Calculated properties

(011)-oriented LaCuS2 surface (P2_1/c, #14), top layer Cu, then S, from the bulk band edges by HSE06 => EA 3.12 eV
natalyite (NaVSi2O6), (100) slab, top layer half a plane of NaV, then O, from the bulk band edges by r²SCAN+U => EA 1.74 eV
Ba3SrBiO6 (R-3), (01-12) surface, ending in half a plane of Ba2Sr2 over O, from the bulk band edges by r2SCAN => EA 1.12 eV
cubic Sc2O3 (Ia-3), (110) surface, ending in Sc over 3 O, from the bulk band edges by HSE06 => EA 0.75 eV